Re_6 cluster on bare TiSi₂(001) with the C54 (Strukturbericht) structure (most stable structure that is 3D or stands on the surface) was studied in r²SCAN+rVV10 (remark: the thin slab distorts; the surface is metastable, as it has a lower form), where its minimum intra-cluster Re-Re bond length equals 2.35 Å, its closest contact with a surface Si atom equals 2.41 Å, its sum of the Bader charges of the cluster atoms equals -1.84 e, its cluster net spin magnetic moment from Hirshfeld analysis equals 0.0 μB and its cluster adhesion energy referenced to the unrelaxed gas-phase cluster in its supported shape (positive means bound) equals 17.51 eV.
an adsorbed rhenium cluster of 3 atoms on clean monoclinic HfO₂(1̄11) (most stable structure that is 3D or stands on the surface) was studied in r²SCAN+rVV10, where its minimum intra-cluster Re-Re bond length equals 2.27 Å, its closest contact with a surface O atom equals 2.11 Å, its sum of the Bader charges of the cluster atoms equals 0.39 e, its cluster net spin magnetic moment from Hirshfeld analysis equals 0.9 μB and its cluster adhesion energy referenced to the unrelaxed gas-phase cluster in its supported shape (positive means bound) equals 6.51 eV.
an adsorbed Re5 cluster on the basal plane of monolayer 1T-PtSe₂ (most stable structure that is 3D or stands on the surface) was studied in r²SCAN+rVV10, where its minimum intra-cluster Re-Re bond length equals 2.21 Å, its closest contact with a surface Se atom equals 2.43 Å, its sum of the Bader charges of the cluster atoms equals 1.25 e, its cluster net spin magnetic moment from Hirshfeld analysis equals 0.0 μB and its cluster adhesion energy referenced to the unrelaxed gas-phase cluster in its supported shape (positive means bound) equals 6.76 eV.
Within r²SCAN+rVV10, Re_4 cluster on monolayer MoS₂ (most stable flat-lying geometry) is found to have a minimum intra-cluster Re-Re bond length of 2.26 Å, a closest contact with a surface S atom of 2.18 Å, a sum of the Bader charges of the cluster atoms of 1.38 e, a cluster net spin magnetic moment from Hirshfeld analysis of 1.5 μB and a cluster adhesion energy referenced to the unrelaxed gas-phase cluster in its supported shape (positive means bound) of 5.21 eV.
Re6 cluster on Mo(110) (most stable structure that is 3D or stands on the surface) was studied in r²SCAN+rVV10, where its minimum intra-cluster Re-Re bond length equals 2.45 Å, its closest contact with a surface Mo atom equals 2.35 Å, its sum of the Bader charges of the cluster atoms equals -1.58 e, its cluster net spin magnetic moment from Hirshfeld analysis equals 0.0 μB and its cluster adhesion energy referenced to the unrelaxed gas-phase cluster in its supported shape (positive means bound) equals 22.18 eV.